formula & symmetry & functional & D(EF) [per eV per atom] \\
\hline
SrFe4Am3O12 & Pm & r2SCAN+U & 0.42 \\
ZrTi2Co3 & P4/mmm & r2SCAN & 0.54 \\
Ca5PdAu4 & P4/mmm & r2SCAN & 0.55 \\
neptunium phosphide (NpP) & Fm-3m & r2SCAN & 0.35 \\
MgNiAs & R-3m & r2SCAN & 0.44 \\
MnPd3Au & C2/c & r2SCAN & 0.37 \\
Hf3Ni12Ga & P4/mmm & r2SCAN & 0.34 \\
Ti3PN2 & P63/mmc & r2SCAN & 0.64 \\
Sc5Rh4Ag & P4/mmm & r2SCAN & 0.38 \\
Hf4Ni2S & C2/m & r2SCAN & 0.57 \\
La6Ir2AsSe3 & C2/m & r2SCAN+rVV10 & 0.40 \\
Pt6Cu5Ga & Immm & r2SCAN & 0.41 \\